Calculated properties

monoclinic zirconium(IV) oxide [#14], nearest-neighbor N_{O}–Y_{Zr} pair, charge +3, spin 1/2, on the O site with 3 Zr at a mean 2.09 Å, about C1 symmetry, nucleus: Zr with 7 O at 2.02 to 2.35 Å, 3.15 Å from the atom with the most spin by DD-PBE0 on HSE06 geometries (remark: the isotropic part lacks core polarization) → axial ⁹¹Zr hyperfine coupling b (A∥ = a + 2b) -2.29 MHz